{"formula": "Sr2Ni2GeP", "sg": "Aem2", "xc": "r2SCAN", "average volume per atom [Å³/atom]": 22}
{"formula": "Be2SiO4", "sg": "P-1", "xc": "r2SCAN", "G [GPa]": 101, "modulus of elasticity in tension [GPa]": 257, "observed": "Be2SiO4 (phenacite, R-3): shear modulus = 98.9 GPa (single crystal, 298 K, isotropic average)"}
{"formula": "Ca7SnNb8F48", "sg": "Cm", "xc": "r2SCAN", "calculated Eg [eV]": 0.1}
{"formula": "Ga17As15", "sg": "I-43m", "xc": "r2SCAN+rVV10", "E_form [eV/atom]": -0.4}
{"formula": "SrIr4Ga3Bi", "sg": "P4/nmm", "xc": "r2SCAN", "remark": "the magnetic order is undecided", "total magnetic moment per atom [μB/atom]": 0.0}
{"formula": "PbMgIn4Al4F30", "sg": "P-1", "case": "(11-1) surface", "xc": "r2SCAN+rVV10", "ionisation potential from a semi-local functional [eV]": 10.72, "electron affinity χ from a semilocal functional [eV]": 6.82}
{"formula": "Pd4Ge3As9", "sg": "R3", "case": "(02-21) surface plane", "xc": "r2SCAN", "remark": "on the GeAs3 side of (02−21), with the saddle 0.34 eV below the gas", "r²SCAN barrier height Eb for dissociative chemisorption of gaseous H2S [eV]": 0.00}
{"formula": "InPS4", "sg": "I-4", "xc": "G0W0 with the Bethe-Salpeter equation (from r2SCAN)", "lowest G₀W₀-BSE excitation energy at Q = 0 [eV]": 3.79, "calculated Eb of the optical-gap exciton [eV]": 0.29}
{"formula": "Sr5Si2N6", "sg": "C2/m", "xc": "r2SCAN", "calculated Eg [eV]": 1.9}
{"formula": "Lu2ZnSe4", "sg": "Pnma", "xc": "r2SCAN", "bulk modulus B [GPa]": 61}
{"formula": "PrNbO4", "sg": "C2/c", "xc": "r2SCAN", "crystallographic density Dx [g/cm^3]": 6.01, "decomposition energy ΔEd (compound minus competing phases) [meV atom⁻¹]": -98}
{"formula": "HgHfN2", "sg": "R-3m", "xc": "r2SCAN+rVV10", "calculated Eg [eV]": 0.9}
{"formula": "Gd3IrTe2", "sg": "I4/mmm", "xc": "r2SCAN+rVV10", "E_form [eV/atom]": -1.3}
{"formula": "Sc16AuGe11", "sg": "P-4", "xc": "r2SCAN", "G [GPa]": 46, "modulus of elasticity in tension [GPa]": 116}
{"formula": "Ba2Sc3Sn2O2", "sg": "I4/mmm", "xc": "r2SCAN", "E_form [eV/atom]": -1.7}
{"formula": "ScNb4Se8", "sg": "P63/mmc", "xc": "r2SCAN+rVV10", "calculated Eg [eV]": 0.0}
{"formula": "CaAl2SiO6", "sg": "C2", "case": "(11-1) surface plane", "xc": "r2SCAN", "surface formation energy [J m⁻²]": 1.6}
{"formula": "NpN", "sg": "Fm-3m", "xc": "r2SCAN", "E_form [eV/atom]": -1.6, "observed": "formation enthalpy = -305 kJ/mol (298.15 K, assessed value, from vaporisation data near 2000 K, vapour pressure measurements)"}
{"formula": "Ni4Pt5", "sg": "C2/m", "case": "(11-3) surface", "xc": "r2SCAN", "workfunction [eV]": 5.2}
{"formula": "Tc2MnPd3", "sg": "P-62m", "xc": "r2SCAN", "largest atomic magnetic moment [μ_B]": 3.81, "saturation magnetization [T]": 0.00, "abs((N_↑ − N_↓)/(N_↑ + N_↓)) at EF [%]": 0.00, "FM stabilisation energy against the most favourable competing order [meV per magnetic atom]": -52}
{"formula": "In2AsSe", "sg": "P-3m1", "xc": "HSE06", "calculated smallest valence-to-conduction band separation at the same k-point [eV]": 0.38, "calculated band gap including spin-orbit coupling [eV]": 0.33}
{"formula": "Fe2Mo3O12", "sg": "R-3", "xc": "r2SCAN+U", "average volume per atom [Å³/atom]": 17}
{"formula": "Lu4Cu3Ag", "sg": "Im-3m", "xc": "r2SCAN", "total magnetic moment per atom [μB/atom]": 0.0}
{"formula": "Mg23RuW8O48", "sg": "P1", "xc": "r2SCANh", "calculated band gap including spin-orbit coupling [eV]": 1.71, "crystallographic density Dx [g/cm^3]": 5.94, "decomposition energy ΔEd (compound minus competing phases) [meV atom⁻¹]": 75}